orthorhombic BaPb2F6 (Immm), at 10 GPa; DFT (r2SCAN); volume: 16.2 Å3/atom
HfTi3O8 (C222); DFT-PBEsol; wavenumber of the lowest-lying optical phonon at the Brillouin zone centre (negative if imaginary): 76.53 cm^-1; directionally averaged lattice thermal conductivity κL at room temperature: 4.138 W/mK; mean κ_lat of the monoisotopic crystal at room temperature: 4.142 W/mK
tetragonal SnCl4 (I-42m); LMBJ; calculated direct gap Eg,dir: 5.243 eV
tetragonal Mg4La5Y3 (I4/mmm); DFT (r2SCAN); volume: 31.8 Å3/atom
tetragonal Al4PAs2Sb (P-42m); DFT-PBEsol; wavenumber of the lowest-lying optical phonon at the Brillouin zone centre (negative if imaginary): 80.21 cm^-1; directionally averaged lattice thermal conductivity κL at room temperature: 35.05 W/mK; in-plane (⊥ c) lattice thermal conductivity at room temperature: 34.41 W/mK; κL along the c axis at room temperature: 36.34 W/mK; mean κ_lat of the monoisotopic crystal at room temperature: 35.66 W/mK
Pt2Cu5Ni (I4/mmm), +2% biaxial strain in the (100) plane; r2SCAN+SOC; volume: 12.6 Å3/atom
tetragonal InAl3P4 (P-4m2), at 1 GPa; DFT (r2SCAN); volume: 21.4 Å3/atom
monoclinic K2Li2HfSe4 (C2/m); r2SCAN+D3(BJ)-ATM; heat of formation: -1.55 eV atom⁻¹